{"formula": "Sc(acac)3 adsorbed on Al/Sc-terminated Al3Sc(111) precovered with 10.3 Sc per nm²", "case": "2.03 nm² cell, acac: acetylacetonate", "xc": "r²SCAN+rVV10//rev-vdW-DF2", "remark": "the same calculation in rev-vdW-DF2 missed its lab check on clean surfaces; the surface itself rearranges; may include the slab's own magnetism; it may split as it lands; it binds differently on the clean surface", "change in adsorption energy relative to the clean surface (positive = weaker binding) [eV]": -9.07}
{"formula": "the aqueous conversion of [Ba(C2H5O7P2)(H2O)6]⁻ (tricapped trigonal prismatic, singlet, ligand bound by 3 phosphoryl O, protonated at alcohol O and phosphoryl O) to [Ba(C2H5O7P2)(H2O)4]⁻ (pentagonal bipyramidal, singlet, ligand bound by 3 phosphoryl O, protonated at alcohol O and phosphoryl O)", "case": "balanced by liquid water; ligand, in any protonation state: 1-hydroxyethane-1,1-diphosphonate", "xc": "ωB97M-V/SMD//B3LYP-D4 with 12 explicit outer waters and a learned potential's vibrations", "remark": "not checked against measurements; unsure by about 10 kJ/mol", "standard Gibbs energy change (ΔG°, 25 °C) [kJ/mol]": 15.0}
{"formula": "interstitial F in amorphous In-Zn oxide (In:Zn = 5:1)", "case": "mean over 5 sites with 3 In around the defect's anion", "xc": "HSE", "remark": "a learned potential made the glass; not checked against measurements; a lower hop is often missed; one hop doesn't show how mobile it is", "minimum Ea for a single F hop (q = -1) [eV]": 1.10}
{"formula": "protolytic elimination of HBr from SiBr(NH₂)₃ + NH₃ to form Si(NH₂)₄ in the gas phase", "xc": "transition-state theory with Eckart tunneling on ωB97M-V//ωB97X-D3(BJ)", "remark": "this method missed its lab check on rates", "log₁₀ reaction probability per collision (100 °C, high-pressure limit)": -12.3, "log₁₀ reaction probability per collision (200 °C, high-pressure limit)": -10.7, "log₁₀ reaction probability per collision (300 °C, high-pressure limit)": -9.7, "log₁₀ reaction probability per collision (400 °C, high-pressure limit)": -8.9}
{"formula": "the aqueous cleavage of the Ge-Si bond of Ge(OH)F2-SiH3 (a cluster model of SiGe) by water", "case": "3 further explicit waters, in pure water, associative path", "xc": "PBE0-D3(BJ)/SMD//B3LYP-D4", "remark": "this method missed its lab check", "Gibbs energy change ΔG for forming the prereaction complex from the separated reactants at 25 °C [kJ/mol]": 15.3, "free energy of TS1 (Ge–O formation with H transfer) relative to the isolated reactants at 25 °C [kJ/mol]": 48.6, "Gibbs energy of the addition intermediate at 25 °C measured from the isolated reactants [kJ/mol]": 21.1, "Gibbs free energy of TS2 (Ge–Si bond cleavage with H transfer) relative to the separated reactants at 25 °C [kJ/mol]": 185.8, "ΔG(separated reactants → product complex) at 25 °C [kJ/mol]": 16.2}
{"formula": "NbB2", "sg": "P6/mmm", "case": "Ga migration by the vacancy mechanism, on Nb's site, paired with a vacancy of Nb", "xc": "r²SCAN", "remark": "not checked against measurements; the ideal crystal is unstable in this method; activation energies built on it missed their lab check", "migration barrier within the (001) plane [eV]": 4.62, "upper bound on the migration barrier for three-dimensional diffusion [eV]": 8.16, "highest transition-state energy among the impurity hops, referenced to the ground-state impurity–vacancy complex [eV]": 4.62}
{"formula": "third transition state in the aqueous cleavage of the Ge-O bond of Ge(OH)F2-OSiH3 (a cluster model of SiGe's oxide) by HCl", "case": "3 further explicit waters, etchant at 1 mol/L, its parts already together, associative path; at this point: 2 H transfers", "xc": "ωB97M-V/SMD//B3LYP-D4", "Wiberg bond index (WBI) for the Ge-O bond to the departing group": 0.46, "central Ge atomic charge (IAO) [e]": 1.64, "partial charge on the leaving oxygen from intrinsic atomic orbital analysis [e]": -0.88}
{"formula": "MgO", "case": "substitutional Os on the Mg site, charge +3, spin 3/2, about Oh symmetry, nucleus: Os with 6 O at 1.96 to 1.97 Å, part of the defect and with the most spin", "xc": "DD-PBE0 on HSE06 geometries", "remark": "transition-metal guests' couplings missed their lab check; the orbital term is left out, and may be large; the isotropic part lacks core polarization", "¹⁸⁹Os hyperfine anisotropy (A∥ − A_iso)/2 [MHz]": 0.00}